DFT results

HSE06 run on B19 IrW (Pmma), (100) plane strained biaxially by -1.5% finished: lowest q = 0 optical phonon frequency ν_opt (minus sign if imaginary) = 75.56 cm-1
LDA run on tetragonal lithium peroxide (P4_2/mnm), at p = 12 GPa finished: lowest q = 0 optical phonon frequency ν_opt (minus sign if imaginary) = -133.2 cm-1, direction-averaged optical dielectric constant = 2.870, direction-averaged n(0) = 1.694, linear birefringence (e-ray index minus o-ray index) = -0.188
PBEsol run on MgZn5S3Se3 (P3m1), +2.4% biaxial strain in the (0001) plane, other dimensions held finished: lowest q = 0 optical phonon frequency ν_opt (minus sign if imaginary) = 32.50 cm-1, direction-averaged optical dielectric constant = 6.296, direction-averaged n(0) = 2.509, linear birefringence (e-ray index minus o-ray index) = -0.042
vdW-DF3-opt1 run on tetragonal Pd-Au-Zn compound Pd2AuZn3 (P4/mmm) finished: lowest q = 0 optical phonon frequency ν_opt (minus sign if imaginary) = 58.27 cm-1
PET-MAD-S 1.6 (machine-learned potential) run on tetragonal Sr-Cu-Pb compound SrCuPb (I4_1md) finished: lowest q = 0 optical phonon frequency ν_opt (minus sign if imaginary) = 45.72 cm-1
PET-MAD-S 1.6+D3(BJ) (machine-learned potential) run on tetragonal RbMg4Sb3 (rubidium magnesium antimonide) (P4/mmm) finished: lowest q = 0 optical phonon frequency ν_opt (minus sign if imaginary) = 52.23 cm-1
vdW-DF2 run on hexagonal BaCuP (barium copper phosphide) (P-6m2) finished: lowest q = 0 optical phonon frequency ν_opt (minus sign if imaginary) = 93.73 cm-1
BEEF-vdW run on TaRhCoZn (I-4m2), at 20 GPa finished: lowest q = 0 optical phonon frequency ν_opt (minus sign if imaginary) = 163.7 cm-1
LDA run on orthorhombic Sc2Se2Te (Immm) finished: lowest q = 0 optical phonon frequency ν_opt (minus sign if imaginary) = 49.36 cm-1
N12 run on rhombohedral Al3GaP2Sb2 (R3m) finished: lowest q = 0 optical phonon frequency ν_opt (minus sign if imaginary) = 44.83 cm-1
r2SCAN run on AgHg2GaSe2S2 (Cm) finished: lowest q = 0 optical phonon frequency ν_opt (minus sign if imaginary) = 18.59 cm-1
rVV10 run on monoclinic iodine (P2/c), +2% biaxial strain in (001), no Poisson relaxation finished: lowest q = 0 optical phonon frequency ν_opt (minus sign if imaginary) = 31.74 cm-1
r2SCAN run on double perovskite Ba2O6ScTa (Fm-3m) finished: lowest q = 0 optical phonon frequency ν_opt (minus sign if imaginary) = 113.1 cm-1, direction-averaged optical dielectric constant = 4.552, direction-averaged n(0) = 2.134, linear birefringence (e-ray index minus o-ray index) = 0.000
PBEsol run on TaNbSi2P2 (P4mm) finished: lowest q = 0 optical phonon frequency ν_opt (minus sign if imaginary) = 105.0 cm-1, ρph(300 K) in the ab plane = 43.88 uOhm cm, 300 K lattice-scattering resistivity along c = 44.04 uOhm cm, electron-phonon coupling parameter = 0.271, mean free path le of conduction electrons at 300 K = 8.446 nm
PET-OMat-S (machine-learned potential) run on NbCoNiSi2 (I-4m2) finished: lowest q = 0 optical phonon frequency ν_opt (minus sign if imaginary) = 155.6 cm-1
r2SCAN run on tetragonal CdHg4Te5 (cadmium mercury telluride) (I-4m2) finished: lowest q = 0 optical phonon frequency ν_opt (minus sign if imaginary) = 16.44 cm-1
r²SCAN+D3(BJ)-ATM run on pyrochlore cadmium pyrotantalate finished: lowest q = 0 optical phonon frequency ν_opt (minus sign if imaginary) = 43.32 cm-1, direction-averaged optical dielectric constant = 5.148, direction-averaged n(0) = 2.269, linear birefringence (e-ray index minus o-ray index) = 0.000
PET-OMat-S (machine-learned potential) run on tetragonal Zr-Ru-Cd compound Zr3RuCd2 (P4/mmm) finished: lowest q = 0 optical phonon frequency ν_opt (minus sign if imaginary) = 55.78 cm-1
PBEsol run on monoclinic Al5AsN2Sb2 (Cm) finished: lowest q = 0 optical phonon frequency ν_opt (minus sign if imaginary) = 61.11 cm-1
HISS run on trigonal Sr3NbSn2O9 (strontium niobium tin oxide) (P-3m1) (remark: doubtful: the run may have ended in a false, metastable or unconverged electronic or spin state) finished: lowest q = 0 optical phonon frequency ν_opt (minus sign if imaginary) = -758.1 cm-1
SevenNet-0 (machine-learned potential) run on tetragonal LaNiO2 (lanthanum nickel oxide) (P4/mmm), (100) plane strained biaxially by -1% finished: lowest q = 0 optical phonon frequency ν_opt (minus sign if imaginary) = -124.3 cm-1
LDA run on tetragonal ZnRh2NiC (zinc rhodium nickel carbide) (P4/mmm) finished: lowest q = 0 optical phonon frequency ν_opt (minus sign if imaginary) = 82.13 cm-1
PET-MAD-S 1.6 (machine-learned potential) run on monoclinic Se2SnTe2Zn2 (P2), at p = 2 GPa finished: lowest q = 0 optical phonon frequency ν_opt (minus sign if imaginary) = 54.19 cm-1
SevenNet-0 (machine-learned potential) run on monoclinic CClO2Sn (C2/m) finished: lowest q = 0 optical phonon frequency ν_opt (minus sign if imaginary) = 32.98 cm-1
PBEsol run on tetragonal V-Co-Zn compound VCo2Zn (P4/mmm) finished: lowest q = 0 optical phonon frequency ν_opt (minus sign if imaginary) = 177.7 cm-1
PET-OMAD-S (machine-learned potential) run on ε-Au3In, at p = 9 GPa finished: lowest q = 0 optical phonon frequency ν_opt (minus sign if imaginary) = 53.16 cm-1
LDA run on wurtzite boron phosphide, (11-20) plane strained biaxially by +2.25% finished: lowest q = 0 optical phonon frequency ν_opt (minus sign if imaginary) = 216.8 cm-1
PBEsol run on tetragonal BaAu2O4 (barium gold oxide) (I4_1/a), [001] axis strained by +2.4%, remaining dimensions unchanged finished: lowest q = 0 optical phonon frequency ν_opt (minus sign if imaginary) = 79.56 cm-1, direction-averaged optical dielectric constant = 6.440, direction-averaged n(0) = 2.538
LDA run on cubic F6He2SrTi (Fm-3m), at the lattice parameters of CaHe2TiF6 finished: lowest q = 0 optical phonon frequency ν_opt (minus sign if imaginary) = -114.1 cm-1, direction-averaged optical dielectric constant = 2.255, direction-averaged n(0) = 1.502, linear birefringence (e-ray index minus o-ray index) = 0.000
PET-OMat-S (machine-learned potential) run on orthorhombic Hf-Al compound HfAl5 (Cmmm), uniaxially strained by -1% along [001] finished: lowest q = 0 optical phonon frequency ν_opt (minus sign if imaginary) = 148.2 cm-1
HSE06 run on cubic Hf-Rh-Pd-Sn compound HfRhPdSn (F-43m) finished: lowest q = 0 optical phonon frequency ν_opt (minus sign if imaginary) = 51.08 cm-1
PBEsol run on monoclinic Li3PSe3Te (Cm), (100) plane strained biaxially by +0.75% finished: lowest q = 0 optical phonon frequency ν_opt (minus sign if imaginary) = 35.33 cm-1, direction-averaged optical dielectric constant = 6.199, direction-averaged n(0) = 2.490